{"compound": "hydroxylated monoclinic HfO2(-111), with 2.3 terminal OH and 2.3 bridging OH per nm²", "system": "surface O atom (bonded to 2 Hf, and to Mo of the adsorbate; 0.5 Å below the adsorbate-free surface's top heavy atom) beside intact adsorbed MoOCl4, coverage 0.76 per nm²", "method": "r2SCAN+rVV10", "remark": "partly dissociated, with a bond stretched by over 18%; a bond of the surface opens", "shortest O–Hf bond [Å]": 2.20, "max. O-Hf bond distance [Å]": 2.33, "r(O_surf–Mo_ads) [Å]": 1.84}